Simulation summary

At the hybrid DFT (HSE06) level, TiSn3S7Se [R3m] (+2% uniaxial strain along [0001]) shows an a-axis lattice constant of 7.408 Å, a c of 17.76 Å, a crystal density of 4.175 g/cm3, a mean nearest-neighbour distance of 2.514 Å, a distance from tin to the closest atom in its first coordination shell of 2.557 Å and a distance from Sn to its farthest first-shell neighbor of 2.664 Å.
At the r2SCAN+D3(BJ) level, triclinic V₂MoSe₆ [P1̄] (C2/m site ordering) shows an a-axis lattice constant of 3.315 Å, a unit-cell parameter b of 7.428 Å, a c of 8.094 Å, a crystal density of 6.143 g/cm3 and a mean nearest-neighbour distance of 2.428 Å.